{"formula": "GaB₃N₃As", "sg": "#8", "xc": "DFT (LDA)", "me* [m_0]": 0.73}